Calculated properties

Within a mean-field microkinetic model on rev-vdW-DF2 (worse than guessing on published processes), thermal ALD of NiSi on Ni/Si-terminated NiSi(010) (axes b < a < c) from Ni(dmap)2, then SiH₂Cl₂ (doses: 10 Pa for 2 s then 100 Pa for 10 s, with 5 s purges, dmap: 1-dimethylamino-2-propoxide) (remark: this model missed its lab check; growth from the precursor alone may be false; the precursor already loosens a ligand as it lands; the model has no sink for the precursor's carbon, so any that stays limits growth; saturation is unsure, as dense layers rebuild the surface; by-products leave only because the model's crowding weakens their binding; unlimited, CVD-like growth from an endless supply of gas, with solid C favoured; the amount may depend on the film's assumed reach) is found to have a net Ni gain per ALD cycle at a substrate temperature of 300 °C of 41 atoms/nm² and a net Si gain per ALD cycle at a substrate temperature of 300 °C of 41 atoms/nm².
Within a mean-field microkinetic model on r2SCAN+rVV10//rev-vdW-DF2 (worse than guessing on published processes), thermal ALD of Ni on Ni(111) using Ni(acac)2 and SiH₄ (doses: 10 Pa for 2 s then 100 Pa for 10 s, with 5 s purges, acac: acetylacetonate) (remark: this model missed its lab check; the model has no sink for the precursor's carbon, so any that stays limits growth; no growth of Ni, with solid Si favoured; that may be false, as this functional puts deposition too far uphill) is found to have a net Ni gain per ALD cycle at a substrate temperature of 100 °C of 0.00 atoms/nm², a net Ni gain per ALD cycle at a substrate temperature of 200 °C of 0.00 atoms/nm², a net Ni gain per ALD cycle at a substrate temperature of 300 °C of 0.00 atoms/nm² and a net Ni gain per ALD cycle at a substrate temperature of 400 °C of 0.00 atoms/nm².